Calculated properties

| Compound | Space group | Case | Functional | Remark | Result |
|---|---|---|---|---|---|
| α-quartz silicon(IV) oxide | - | S at the O position neighboring S at the O position, ground-state configuration in each charge state | r2SCAN meta-GGA | the supercell may bias an open shell's anisotropy; not checked against measurements | lowest eigenvalue of the elastic dipole tensor in charge state +1, with the Fermi level at the VBM (positive for lattice expansion) 1.4 eV; intermediate principal value of the elastic dipole tensor (positive = expansive) for charge state +1, Fermi level at the VBM 4.3 eV; highest principal component of the elastic dipole tensor, P_max (charge state +1, Fermi level at the valence band maximum, positive for expansion of the host) 15.4 eV |
| alpha-beryllium monoxide | - | beryllium divacancy, ground-state configuration in each charge state | HSEsol | not checked against measurements | lowest eigenvalue of the elastic dipole tensor in charge state 0 (positive for lattice expansion) 0.4 eV; middle principal value of the elastic dipole tensor Pij at q = 0 (positive = expands the crystal) 6.7 eV; elastic dipole tensor, max. principal value (q = 0, > 0 for expansion) 11.1 eV |
| corundum (aluminium oxide) | - | Hf at the Al position neighboring Ga at the Al position, ground-state configuration in each charge state | r2SCAN meta-GGA | not checked against measurements | lowest eigenvalue of the elastic dipole tensor in charge state -1, with the Fermi level at the VBM (positive for lattice expansion) 22.7 eV; intermediate principal value of the elastic dipole tensor (positive = expansive) for charge state -1, Fermi level at the VBM 40.8 eV; highest principal component of the elastic dipole tensor, P_max (charge state -1, Fermi level at the valence band maximum, positive for expansion of the host) 40.8 eV |
| elemental silicon-I | - | H interstitial neighboring a substitutional S impurity, ground-state configuration in each charge state | r2SCAN meta-GGA | - | lowest eigenvalue of the elastic dipole tensor in charge state +1, with the Fermi level at the VBM (positive for lattice expansion) 1.0 eV; intermediate principal value of the elastic dipole tensor (positive = expansive) for charge state +1, Fermi level at the VBM 1.0 eV; highest principal component of the elastic dipole tensor, P_max (charge state +1, Fermi level at the valence band maximum, positive for expansion of the host) 7.6 eV |
| diamond-cubic Ge | Fd-3m | Al on Ge's site next to N on Ge's site, in its lowest form at each charge | DD-r2SCAN | - | lowest eigenvalue of the elastic dipole tensor in charge state -2, with the Fermi level at the VBM (positive for lattice expansion) -14.9 eV; intermediate principal value of the elastic dipole tensor (positive = expansive) for charge state -2, Fermi level at the VBM -14.2 eV; highest principal component of the elastic dipole tensor, P_max (charge state -2, Fermi level at the valence band maximum, positive for expansion of the host) 4.7 eV |
| wurtzite GaN | P63mc | Fe on Ga's site next to a vacancy of N, in its lowest form at each charge | DD-r2SCAN | not checked against measurements | lowest eigenvalue of the elastic dipole tensor in charge state -1, with the Fermi level at the VBM (positive for lattice expansion) -12.0 eV; intermediate principal value of the elastic dipole tensor (positive = expansive) for charge state -1, Fermi level at the VBM -2.7 eV; highest principal component of the elastic dipole tensor, P_max (charge state -1, Fermi level at the valence band maximum, positive for expansion of the host) -2.7 eV |
| tetragonal rutile tin(IV) oxide | - | Ta at the Sn position, ground-state configuration in each charge state | HSE06 hybrid DFT | not checked against measurements | lowest eigenvalue of the elastic dipole tensor in charge state +1, with the Fermi level at the VBM (positive for lattice expansion) -5.3 eV; intermediate principal value of the elastic dipole tensor (positive = expansive) for charge state +1, Fermi level at the VBM -3.8 eV; highest principal component of the elastic dipole tensor, P_max (charge state +1, Fermi level at the valence band maximum, positive for expansion of the host) -0.5 eV |
| w-aluminium nitride | - | Ge at the Al position neighboring Ge at the Al position, ground-state configuration in each charge state | r2SCAN meta-GGA | not checked against measurements | lowest eigenvalue of the elastic dipole tensor in charge state 0 (positive for lattice expansion) 6.7 eV; middle principal value of the elastic dipole tensor Pij at q = 0 (positive = expands the crystal) 8.0 eV; elastic dipole tensor, max. principal value (q = 0, > 0 for expansion) 19.8 eV |
| sinoite (disilicon dinitride oxide) | - | P at the Si position neighboring C at the N position, ground-state configuration in each charge state | HSE06 hybrid DFT | the supercell may bias an open shell's anisotropy; not checked against measurements | lowest eigenvalue of the elastic dipole tensor in charge state +1, with the Fermi level at the VBM (positive for lattice expansion) -5.8 eV; intermediate principal value of the elastic dipole tensor (positive = expansive) for charge state +1, Fermi level at the VBM -0.6 eV; highest principal component of the elastic dipole tensor, P_max (charge state +1, Fermi level at the valence band maximum, positive for expansion of the host) -0.5 eV |
| monoclinic HfO2 | P21/c | In on Hf's site next to interstitial H, in its lowest form at each charge | DD-r2SCAN | not checked against measurements | lowest eigenvalue of the elastic dipole tensor in charge state 0 (positive for lattice expansion) 2.2 eV; middle principal value of the elastic dipole tensor Pij at q = 0 (positive = expands the crystal) 5.0 eV; elastic dipole tensor, max. principal value (q = 0, > 0 for expansion) 8.3 eV |
| hafnium zirconate | Pc | Ta at the Hf position neighboring Mg at the Hf position, ordered alloy, ground-state structure in each charge state | DD-r2SCAN | the supercell may bias an open shell's anisotropy; not checked against measurements | lowest eigenvalue of the elastic dipole tensor in charge state -2, with the Fermi level at the VBM (positive for lattice expansion) -3.0 eV; intermediate principal value of the elastic dipole tensor (positive = expansive) for charge state -2, Fermi level at the VBM 2.8 eV; highest principal component of the elastic dipole tensor, P_max (charge state -2, Fermi level at the valence band maximum, positive for expansion of the host) 5.8 eV |
| periclase (magnesium monoxide) | - | Ni at the Mg position, ground-state configuration in each charge state | DD-r2SCAN | the supercell may bias an open shell's anisotropy; not checked against measurements | lowest eigenvalue of the elastic dipole tensor in charge state -1, with the Fermi level at the VBM (positive for lattice expansion) 1.7 eV; intermediate principal value of the elastic dipole tensor (positive = expansive) for charge state -1, Fermi level at the VBM 6.1 eV; highest principal component of the elastic dipole tensor, P_max (charge state -1, Fermi level at the valence band maximum, positive for expansion of the host) 6.1 eV |
| zinc-blende ZnS | - | Na at the Zn position neighboring Ag at the Zn position, ground-state configuration in each charge state | r2SCAN meta-GGA | not checked against measurements | lowest eigenvalue of the elastic dipole tensor in charge state -1, with the Fermi level at the VBM (positive for lattice expansion) 5.5 eV; intermediate principal value of the elastic dipole tensor (positive = expansive) for charge state -1, Fermi level at the VBM 10.4 eV; highest principal component of the elastic dipole tensor, P_max (charge state -1, Fermi level at the valence band maximum, positive for expansion of the host) 10.8 eV |
| cubic Y2O3 | Ia-3 | F on O's site next to Si on Y's site, in its lowest form at each charge | r2SCAN meta-GGA | the supercell may bias an open shell's anisotropy; not checked against measurements | lowest eigenvalue of the elastic dipole tensor in charge state -1, with the Fermi level at the VBM (positive for lattice expansion) -0.7 eV; intermediate principal value of the elastic dipole tensor (positive = expansive) for charge state -1, Fermi level at the VBM 6.3 eV; highest principal component of the elastic dipole tensor, P_max (charge state -1, Fermi level at the valence band maximum, positive for expansion of the host) 10.6 eV |
| rutile germanium oxide | - | Si at the Ge position neighboring Al at the Ge position, ground-state configuration in each charge state | HSE06 hybrid DFT | not checked against measurements | lowest eigenvalue of the elastic dipole tensor in charge state -1, with the Fermi level at the VBM (positive for lattice expansion) -10.8 eV; intermediate principal value of the elastic dipole tensor (positive = expansive) for charge state -1, Fermi level at the VBM -8.1 eV; highest principal component of the elastic dipole tensor, P_max (charge state -1, Fermi level at the valence band maximum, positive for expansion of the host) -5.3 eV |
| sphalerite zinc telluride | - | vacancy on the Zn sublattice, ground-state configuration in each charge state | DD-r2SCAN | the spin is unsure; not checked against measurements | lowest eigenvalue of the elastic dipole tensor in charge state 0 (positive for lattice expansion) -4.5 eV; middle principal value of the elastic dipole tensor Pij at q = 0 (positive = expands the crystal) 1.5 eV; elastic dipole tensor, max. principal value (q = 0, > 0 for expansion) 3.2 eV |
| wurtzite zinc monoxide | - | N at the O position neighboring Cu at the Zn position, ground-state configuration in each charge state | HSE06 hybrid DFT | not checked against measurements | lowest eigenvalue of the elastic dipole tensor in charge state 0 (positive for lattice expansion) -1.4 eV; middle principal value of the elastic dipole tensor Pij at q = 0 (positive = expands the crystal) 0.0 eV; elastic dipole tensor, max. principal value (q = 0, > 0 for expansion) 2.0 eV |
| ZrSiO4 | I41/amd | interstitial F, in the lowest form on its migration path | HSE06 hybrid DFT | a rival form or path lies close; not checked against measurements | lowest eigenvalue of the elastic dipole tensor in charge state +1, with the Fermi level at the VBM (positive for lattice expansion) 4.0 eV; intermediate principal value of the elastic dipole tensor (positive = expansive) for charge state +1, Fermi level at the VBM 16.6 eV; highest principal component of the elastic dipole tensor, P_max (charge state +1, Fermi level at the valence band maximum, positive for expansion of the host) 20.3 eV |
| 4H-SiC | P63mc | Si on C's site next to interstitial O, in its lowest form at each charge | HSE06 hybrid DFT | not checked against measurements | lowest eigenvalue of the elastic dipole tensor in charge state -2, with the Fermi level at the VBM (positive for lattice expansion) 29.7 eV; intermediate principal value of the elastic dipole tensor (positive = expansive) for charge state -2, Fermi level at the VBM 30.4 eV; highest principal component of the elastic dipole tensor, P_max (charge state -2, Fermi level at the valence band maximum, positive for expansion of the host) 45.1 eV |
| hafnon (hafnium(IV) silicate) | - | Ti at the Hf position neighboring P at the Si position, ground-state configuration in each charge state | DD-r2SCAN | the supercell may bias an open shell's anisotropy; not checked against measurements | lowest eigenvalue of the elastic dipole tensor in charge state -1, with the Fermi level at the VBM (positive for lattice expansion) 3.1 eV; intermediate principal value of the elastic dipole tensor (positive = expansive) for charge state -1, Fermi level at the VBM 4.5 eV; highest principal component of the elastic dipole tensor, P_max (charge state -1, Fermi level at the valence band maximum, positive for expansion of the host) 6.6 eV |
| rock-salt zirconium(III) nitride | - | vacancy on the Zr sublattice neighboring Sn at the Zr position, ground-state configuration along the migration path | RPBE | a rival form or path lies close; not checked against measurements | algebraically smallest eigenvalue of Pij, the elastic dipole tensor (positive if the crystal expands) 0.0 eV; P2, elastic dipole tensor eigenvalue with P1 ≤ P2 ≤ P3 (positive for expansion) 0.4 eV; elastic dipole tensor, max. principal value (> 0 for expansion) 0.4 eV |
| BN | F-43m | O on N's site next to S on N's site, in its lowest form at each charge | r2SCAN meta-GGA | the pair may not be bound; not checked against measurements | lowest eigenvalue of the elastic dipole tensor in charge state +2, with the Fermi level at the VBM (positive for lattice expansion) 23.7 eV; intermediate principal value of the elastic dipole tensor (positive = expansive) for charge state +2, Fermi level at the VBM 26.1 eV; highest principal component of the elastic dipole tensor, P_max (charge state +2, Fermi level at the valence band maximum, positive for expansion of the host) 26.6 eV |
| zinc-blende GaSb | F-43m | O on Sb's site, in its lowest form at each charge | HSE06 hybrid DFT | not checked against measurements | lowest eigenvalue of the elastic dipole tensor in charge state +1, with the Fermi level at the VBM (positive for lattice expansion) -11.8 eV; intermediate principal value of the elastic dipole tensor (positive = expansive) for charge state +1, Fermi level at the VBM -11.8 eV; highest principal component of the elastic dipole tensor, P_max (charge state +1, Fermi level at the valence band maximum, positive for expansion of the host) 1.4 eV |
| cubic indium sesquioxide | - | Zr at the In position neighboring Mg at the In position, ground-state configuration in each charge state | DD-r2SCAN | the supercell may bias an open shell's anisotropy; not checked against measurements | lowest eigenvalue of the elastic dipole tensor in charge state +1, with the Fermi level at the VBM (positive for lattice expansion) -5.3 eV; intermediate principal value of the elastic dipole tensor (positive = expansive) for charge state +1, Fermi level at the VBM -4.3 eV; highest principal component of the elastic dipole tensor, P_max (charge state +1, Fermi level at the valence band maximum, positive for expansion of the host) -1.6 eV |